Crystal & Case & Method & Remark & Result \\
\hline
a free-standing (100) film of 6 cation layers cut from monoclinic (P21/c) HfO2 & with 1 NH3 taken up on each face per 27 Å² cell & PBEsol on r2SCAN+rVV10 geometries & not checked against measurements; sensitive to the arrangement of H & absolute electrostatic potential energy difference between the vacuum regions on either side of the slab 0.00 eV \\
a free-standing (011) film of 8 cation layers cut from monoclinic (P21/c) ZrO2 & with 3 × (O replaced by NH) on each face per 38 Å² cell & LDA on r2SCAN+rVV10 geometries & not checked against measurements; sensitive to the arrangement of H & absolute electrostatic potential energy difference between the vacuum regions on either side of the slab 0.00 eV \\
vacuum-separated Hf$_{0.5}$Zr$_{0.5}$O$_{2}$ ($\bar{1}$01) slab containing 8 cation layers and constructed from the monoclinic structure (space group P21/c) & Hf/Zr/Hf/Zr plane sequence, 3 substitutional NH on O sites per side per 35 Å² cell & r2SCAN+rVV10 & not checked against measurements; sensitive to the arrangement of H & absolute electrostatic potential energy difference between the vacuum regions on either side of the slab 0.01 eV; ionization potential change ΔI compared with the bare slab (bulk valence band top to vacuum level, both faces averaged) -1.24 eV \\